First-principles data

[rev-vdW-DF2] O absorbed interstitially just under the Si-terminated NbSi2(10-12) surface, most favorable subsurface site in the top 2.15 Å for the most weakly adsorbed atom at a coverage of 9.8 O atoms per nm² (10 per supercell), the rest left on the surface (remark: this method missed its lab check on pure metals; the layer reconstructs the surface, and other reconstructions may be lower; metastable, as a structure with another adatom moved lies lower; reference state: metastable, as a structure with one of the layer's atoms under the surface lies lower): energy relative to the O adatom = 0.27 eV
[optB86b-vdW on r2SCAN geometries] AlTa2C (#194), Cd_Ta defect (remark: not checked against measurements): heat of solution of cadmium (references: bulk Cd and bulk Ta) = 3.32 eV
[r2SCAN+rVV10] hydroxyl-terminated hexagonal La2O3(0001) with a surface OH density of 10.0 nm⁻², C atom (in C9H24N3Zr; bonded to 3 H and N; one of 3 alike) of the adsorbed product of the step O-H* + Zr(NEtMe)4 → O-Zr(NEtMe)3* + HNEtMe, surface concentration Γ = 0.83 nm⁻² (remark: one of several forms of this termination; the surface is metastable, as it has a lower form; the product may have lower forms): distance from C to its nearest bonded H neighbour = 1.09 Å, length of the longest carbon–hydrogen bond = 1.10 Å, C-N bond distance = 1.45 Å, height along the surface normal, measured from the adsorbate-free slab's topmost heavy atom = 2.6 Å
[LAK with a full core hole on r2SCAN geometries] amorphous In-Zn-O with In:Zn = 1:1, O atom (neighbours Zn at 1.92 Å (which has 4 O), In at 2.09 Å (6 O), In at 2.13 Å (5 O)), undefected host, quenched structure no. 7, broadening width 1 eV, energies corrected to reproduce the experimental peak in ZnO (remark: such values missed their lab check; a learned potential made the glass): E_onset (O K-edge, σ = 0.25 Mb) = 531.20 eV, O K-edge XAS intensity-weighted average energy (IWAE, 528–548 eV) = 538.40 eV, X-ray absorption peak energy Ep (O K edge, 1st of 3 peaks) = 533.1 eV, energy of the 2nd of 3 maxima in the oxygen K-edge X-ray absorption spectrum = 536.2 eV, energy position of peak 3 of 3 in the O K-edge absorption spectrum = 543.4 eV
[DFT (r2SCAN)] ordered Hf0.5Zr0.5O2 (#4), Li_i defect, alloy with an ordered atomic arrangement: nearest-neighbour Li–O distance, charge state 0 = 1.79 Å
[RPBE ΔSCF on r2SCAN+rVV10 geometries] bare Rh(111), O atom (in Cl2OW; bonded to W, and to Rh of the surface) of reacted WOCl4 (split into Cl2OW (on Rh) and 2 × Cl (on Rh)), coverage 1.01 per nm² (remark: not checked against measurements; other products may be lower): O 1s binding energy shift relative to O bonded to W in gas-phase WOCl4 (work function of the adsorbate-free surface added) = -3.37 eV
[hybrid DFT (HSE06)] GaAs, (V_As + C_As) complex, net magnetization 0 μB (q = 0), 1 μB (q = -1), metastable geometry for q = 0 (remark: one charge is never the lowest (negative U)): (0/1−) CTL above the VBM = 1.12 eV, (0/1−) CTL below the CBM = 0.23 eV
[TASK] V_O–F complex near the interface of Al2O3 with Ga-terminated GaAs(001), 0.1 Å into the amorphous Al2O3 from interface 1, the upper cation-terminated (001) face of GaAs against Al2O3 (remark: one site in one model; shallow levels aren't counted): stable charge state at the VBM of GaAs = 1 e, stable defect charge state at EF = EC of GaAs = -1 e